DD-PBE0 predicts that interstitial O in amorphous In-Ga-Zn oxide (In:Ga:Zn = 3:1:1) (at a site where it rests at charge 0 as a peroxide ion, with O bonded to In at 2.23 Å, In at 2.26 Å, and O bonded to In at 2.08 Å, Ga at 2.14 Å) (remark: a learned potential made the glass; not checked against measurements, and a related check on crystals missed; one site in one model) has a (0/-2) thermodynamic transition level below the conduction band edge of 0.56 eV and a (0/-2) thermodynamic transition level above the valence band edge of 2.61 eV.
DD-PBE0 gives the O-site F dopant in low-density a-InGaZnO4 (5.24 g/cc) (on a fourfold-coordinated O site with Zn (2.02, 2.04 Å) and In (2.22, 2.23 Å) neighbors in the defect-free host) (remark: a learned potential made the glass; not checked against measurements; one site in one model) a (+1/-1) thermodynamic transition level below the conduction band edge of -0.03 eV.
HSE06 (relaxed in HSE06) predicts that H interstitial in amorphous In-Ga-Zn-O (In:Ga:Zn = 3:1:2) (site average) (remark: a learned potential made the glass; not checked against measurements; the RPA puts such levels lower in energy; some of its traps are shallow in r2SCAN, and may ionise in a larger cell) has a (+1/-1) thermodynamic transition level below the conduction band edge of -0.89 eV.
DFT-r2SCAN gives one N atom replacing one O atom in amorphous In-Ga-Zn oxide (In:Ga:Zn atomic ratio 5:1:3) (O site with Zn–O = 1.99 Å and In–O = 2.05, 2.09 Å before defect formation) (remark: a learned potential made the glass; not checked against measurements, and a related check on crystals missed; a single hole may be bound too weakly; one site in one model; in a larger cell the conduction band may take its electrons) a (0/-1) thermodynamic transition level below the conduction band edge of -0.32 eV and an acceptor ionization energy (0/-1) of 1.40 eV.
HSE06 (relaxed in HSE06) gives O interstitial in amorphous In-Ga-Zn-O (In:Ga:Zn = 1:2:1) (at a site where it rests at charge 0 as a peroxide ion, with O bonded to Zn at 2.08 Å, Ga at 2.17 Å, In at 2.22 Å, and O bonded to Ga at 2.12 Å, In at 2.18 Å) (remark: a learned potential made the glass; not checked against measurements, and a related check on crystals missed; one site in one model; a lower form of another sort isn't counted) a (0/-1) thermodynamic transition level below the conduction band edge of 0.72 eV, a (-1/-2) thermodynamic transition level below the conduction band edge of 1.88 eV, an acceptor ionization energy (0/-1) of 1.89 eV and a (-1/-2) thermodynamic transition level above the valence band edge of 0.73 eV.
HISS gives O interstitial in amorphous In-Ga-O (In:Ga = 1:5) (site optimized at q = 0 to a peroxide unit, with Ga neighbors 1.91 and 2.04 Å from one O and 2.08 and 2.21 Å from the other) (remark: a learned potential made the glass; not checked against measurements, and a related check on crystals missed; a single hole may be bound too weakly; one site in one model; includes a lasting rearrangement of the glass) a (0/-1) thermodynamic transition level below the conduction band edge of 1.31 eV, a (-1/-2) thermodynamic transition level below the conduction band edge of 1.96 eV, an acceptor ionization energy (0/-1) of 2.96 eV and a (-1/-2) thermodynamic transition level above the valence band edge of 2.31 eV.
DD-PBE0 gives the N dopant at the O site of amorphous In-Zn-O with cation ratio In:Zn = 5:1 (on a host O site, original nearest neighbours Zn (1.86 Å), Zn (1.98 Å) and In (2.04 Å)) (remark: a learned potential made the glass; not checked against measurements, and a related check on crystals missed; one site in one model) a (+1/-1) thermodynamic transition level below the conduction band edge of 0.27 eV and a (+1/-1) thermodynamic transition level above the valence band edge of 2.27 eV.
HSE06 (relaxed in HSE06) gives oxygen vacancy in amorphous In–Ga–Zn–O (In:Ga:Zn = 5:1:6) (number of atoms: 162, sample index: 2) (remark: a learned potential made the glass; not checked against measurements; the RPA puts such levels lower in energy; corrected for the glass's own relaxation) an E_c − E(+2/0), lowest-energy site for each charge state of -0.31 eV.
DFT-r2SCAN gives a molecule of O2 occupying an interstice in an amorphous oxide of In and Ga in the atomic ratio 2:1 (next to a cavity, relaxed structure at charge 0: triplet O2 bound to In through one O at 2.62 Å, second O not metal-bound) (remark: a learned potential made the glass; not checked against measurements, and a related check on crystals missed; one site in one model) a (0/-2) thermodynamic transition level below the conduction band edge of 0.22 eV, a (0/-1) thermodynamic transition level below the conduction band edge of 0.39 eV and a (-1/-2) thermodynamic transition level below the conduction band edge of 0.06 eV.
DFT-r2SCAN gives O interstitial in amorphous In-Ga-Zn-O (In:Ga:Zn = 10:1:1) (site forming a peroxide O–O dimer in charge state 0, first O bound to In (2.09 Å) and In (2.24 Å), second to Zn (2.06 Å) and In (2.14 Å)) (remark: a learned potential made the glass; not checked against measurements, and a related check on crystals missed; the RPA puts such levels lower in energy; one site in one model) a (0/-2) thermodynamic transition level below the conduction band edge of 0.65 eV.
DFT-r2SCAN gives H interstitial in amorphous In-Ga-Zn-O (In:Ga:Zn = 2:1:1) (sample mean) (remark: a learned potential made the glass; not checked against measurements; the RPA puts such levels lower in energy) a depth of the (+1/-1) level below the conduction band edge with each charge state at its most stable site and only the hydride counted at -1 of -1.15 eV.
DFT-HSE06 predicts that H_N in free-standing monolayer h-BN (remark: the conduction band edge is a weakly bound state; such values missed their lab check) has a (+2/+1) thermodynamic transition level below the conduction band edge of 6.17 eV, a donor ionization energy (+1/0) of 5.51 eV and a (0/-1) thermodynamic transition level below the conduction band edge of 0.17 eV.
HISS predicts that O interstitial in amorphous Ga-Zn-O (Ga:Zn = 1:5) (site optimized at q = 0 to a peroxide unit, with Zn neighbors 1.93 and 2.08 Å from one O and 1.94 and 1.98 Å from the other) (remark: a learned potential made the glass; not checked against measurements, and a related check on crystals missed; a single hole may be bound too weakly; one site in one model; includes a lasting rearrangement of the glass; a lower form of another sort isn't counted) has a (-1/-2) thermodynamic transition level below the conduction band edge of 2.41 eV and a (-1/-2) thermodynamic transition level above the valence band edge of 0.98 eV.
DFT-HSE06 predicts that interstitial O in amorphous In-Ga-Zn oxide (In:Ga:Zn = 2:1:2) (at a site where it rests at charge 0 as a peroxide ion, with O bonded to Ga at 1.88 Å, Zn at 2.01 Å, and O bonded to In at 2.12 Å, Zn at 2.16 Å, In at 2.50 Å) (remark: a learned potential made the glass; not checked against measurements, and a related check on crystals missed; a single hole may be bound too weakly; one site in one model) has a (0/-1) thermodynamic transition level below the conduction band edge of 0.40 eV, a (-1/-2) thermodynamic transition level below the conduction band edge of 1.23 eV, an acceptor ionization energy (0/-1) of 1.99 eV and a (-1/-2) thermodynamic transition level above the valence band edge of 1.17 eV.
DFT-r2SCAN predicts that a molecule of O2 occupying an interstice in an amorphous oxide of In and Ga in the atomic ratio 1:2 (site next to a void, relaxing at q = 0 to triplet O2 with no O–metal bonds) (remark: a learned potential made the glass; not checked against measurements, and a related check on crystals missed; one site in one model) has a (0/-1) thermodynamic transition level below the conduction band edge of 0.97 eV.
DFT-HSE06 predicts that one F atom replacing one O atom in amorphous In-Ga-Zn oxide (In:Ga:Zn atomic ratio 4:1:1) (in place of an O atom that had three In nearest neighbors at 2.08, 2.12 and 2.13 Å) (remark: a learned potential made the glass; not checked against measurements; one site in one model; the ion has left its site, so it's more like an interstitial near a neutral vacancy; includes a lasting rearrangement of the glass) has a (+1/-1) thermodynamic transition level below the conduction band edge of -0.84 eV.
DD-PBE0 predicts that O interstitial in amorphous In-Ga-Zn-O (In:Ga:Zn = 2:3:1) (site optimized at q = 0 to a peroxide unit, with Ga neighbors 1.93 and 1.96 Å from one O and 2.00 and 2.07 Å from the other) (remark: a learned potential made the glass; not checked against measurements, and a related check on crystals missed; a single hole may be bound too weakly; one site in one model; includes a lasting rearrangement of the glass) has a (0/-1) thermodynamic transition level below the conduction band edge of 0.73 eV, a (-1/-2) thermodynamic transition level below the conduction band edge of 1.85 eV, an acceptor ionization energy (0/-1) of 2.95 eV and a (-1/-2) thermodynamic transition level above the valence band edge of 1.84 eV.
HISS gives a peroxy linkage formed by self-trapped holes (charge state +2) in an amorphous oxide of In and Zn in the atomic ratio 1:3 (VBM-site average) (remark: a learned potential made the glass; not checked against measurements, and a related check on crystals missed) a (+2/0) thermodynamic transition level below the conduction band edge of 1.72 eV and a (+2/0) thermodynamic transition level above the valence band edge of 1.23 eV.
DD-PBE0 predicts that one N atom replacing one O atom in amorphous In-Ga-Zn oxide (In:Ga:Zn atomic ratio 3:2:1) (fourfold O site in the pristine host, with Ga at 1.97 Å and In at 2.12, 2.19 and 2.22 Å) (remark: a learned potential made the glass; not checked against measurements, and a related check on crystals missed; a single hole may be bound too weakly; one site in one model) has a donor ionization energy (+1/0) of 1.46 eV, a (0/-1) thermodynamic transition level below the conduction band edge of 0.95 eV, a (+1/0) thermodynamic transition level above the valence band edge of 1.78 eV and an acceptor ionization energy (0/-1) of 2.29 eV.
DFT-HSE06 gives N on O's site in amorphous Ga-Zn oxide (Ga:Zn = 5:1) (at an O site originally bonded to Ga at 1.83 Å, Ga at 1.86 Å, Ga at 1.93 Å) (remark: a learned potential made the glass; not checked against measurements, and a related check on crystals missed; a single hole may be bound too weakly; one site in one model) a donor ionization energy (+1/0) of 1.62 eV and a (+1/0) thermodynamic transition level above the valence band edge of 1.76 eV.
DFT-r2SCAN gives H interstitial in amorphous In-Ga-Zn-O (In:Ga:Zn = 1:3:2) (site average) (remark: a learned potential made the glass; not checked against measurements; the RPA puts such levels lower in energy) a charge transition level ε(+1/-1) below the CBM with the -1 state restricted to the hydride of -0.79 eV.
DD-PBE0 predicts that an interstitial O2 molecule in amorphous In2O3 (at a site beside a void where it rests at charge 0 as a triplet O2 molecule, with O bonded to no metal, and O bonded to In at 2.54 Å) (remark: a learned potential made the glass; not checked against measurements, and a related check on crystals missed; one site in one model) has a (0/-2) thermodynamic transition level below the conduction band edge of 0.41 eV, a (0/-1) thermodynamic transition level below the conduction band edge of 0.66 eV and a (-1/-2) thermodynamic transition level below the conduction band edge of 0.15 eV.
HSE06 (relaxed in HSE06) predicts that interstitial H in amorphous In-Sn-Zn oxide (In:Sn:Zn = 3:1:2) (145-atom sample no. 1) (remark: a learned potential made the glass; not checked against measurements; the RPA puts such levels lower in energy) has a depth of the (+1/-1) level below the conduction band edge with each charge state at its most stable site and only the hydride counted at -1 of -1.21 eV and an E_c − E(+1/-1), lowest-energy site for each charge state of -0.62 eV.
HSE06 (relaxed in HSE06) predicts that one Cl atom replacing one O atom in amorphous In-Ga-Zn oxide (In:Ga:Zn atomic ratio 1:1:2) (oxygen site, nearest neighbors in the defect-free cell: Ga 1.90 Å, Zn 2.08 Å, In 2.09 Å, Zn 2.25 Å) (remark: a learned potential made the glass; not checked against measurements; one site in one model; includes a lasting rearrangement of the glass) has a (+1/-1) thermodynamic transition level below the conduction band edge of -0.47 eV.
DFT-r2SCAN predicts that the N dopant at the O site of amorphous In-Zn-O with cation ratio In:Zn = 1:1 (on a host O site, original nearest neighbours Zn (1.87 Å), Zn (1.95 Å) and In (2.03 Å)) (remark: a learned potential made the glass; not checked against measurements, and a related check on crystals missed; the RPA puts such levels lower in energy; one site in one model) has a (+1/-1) thermodynamic transition level below the conduction band edge of 0.29 eV.
DD-PBE0 gives self-trapped holes (a peroxide at charge +2) in amorphous In-Zn oxide (In:Zn = 2:1) (mean over sites at the top of the valence band) (remark: a learned potential made the glass; not checked against measurements, and a related check on crystals missed) a (+2/0) thermodynamic transition level below the conduction band edge of 1.38 eV and a (+2/0) thermodynamic transition level above the valence band edge of 1.18 eV.
HSE06 (relaxed in HSE06) gives the N dopant at the O site of amorphous Ga-Zn-O with cation ratio Ga:Zn = 1:1 (on a host O site, original nearest neighbours Ga (1.84 Å), Ga (1.89 Å) and Zn (1.91 Å)) (remark: a learned potential made the glass; not checked against measurements, and a related check on crystals missed; the RPA puts such levels lower in energy; one site in one model) a (+1/-1) thermodynamic transition level below the conduction band edge of 1.34 eV.
HISS gives O interstitial in amorphous In-Zn-O (In:Zn = 1:2) (at a site where it rests at charge 0 as a peroxide ion, with O bonded to Zn at 2.05 Å, Zn at 2.05 Å, Zn at 2.09 Å, and O bonded to Zn at 2.04 Å, In at 2.19 Å) (remark: a learned potential made the glass; not checked against measurements, and a related check on crystals missed; one site in one model) a (0/-2) thermodynamic transition level below the conduction band edge of 0.98 eV and a (0/-2) thermodynamic transition level above the valence band edge of 1.92 eV.
DFT-r2SCAN gives one Cl atom replacing one O atom in amorphous In-Ga-Zn oxide (In:Ga:Zn atomic ratio 4:2:3) (on a fourfold-coordinated O site with Ga (1.89, 1.92 Å) and In (2.29, 2.30 Å) neighbors in the defect-free host) (remark: a learned potential made the glass; not checked against measurements; one site in one model; in a larger cell the conduction band may take its electrons; includes a lasting rearrangement of the glass) a (+1/-1) thermodynamic transition level below the conduction band edge of -1.35 eV.
DFT-HSE06 gives substitutional N at the O site in amorphous Ga2O3 (in place of an O atom that had three Ga nearest neighbors at 1.86, 1.90 and 1.92 Å) (remark: a learned potential made the glass; not checked against measurements, and a related check on crystals missed; the RPA puts such levels lower in energy; one site in one model) a (+1/-1) thermodynamic transition level below the conduction band edge of 1.43 eV.
HISS predicts that H interstitial in amorphous In-Ga-Zn-O (In:Ga:Zn = 2:2:1) (number of atoms: 168, sample index: 1) (remark: a learned potential made the glass; not checked against measurements) has a depth of the (+1/-1) level below the conduction band edge with each charge state at its most stable site and only the hydride counted at -1 of -0.68 eV and an E_c − E(+1/-1), lowest-energy site for each charge state of -0.46 eV.
DFT-r2SCAN gives O interstitial in amorphous In-Ga-Zn-O (In:Ga:Zn = 2:1:3) (at a site where it rests at charge 0 as a peroxide ion, with O bonded to Zn at 1.95 Å, Zn at 2.13 Å, In at 2.24 Å, and O bonded to Zn at 2.02 Å, Ga at 2.16 Å, Zn at 2.47 Å) (remark: a learned potential made the glass; not checked against measurements, and a related check on crystals missed; the RPA puts such levels lower in energy; one site in one model; includes a lasting rearrangement of the glass) a (0/-2) thermodynamic transition level below the conduction band edge of 0.45 eV.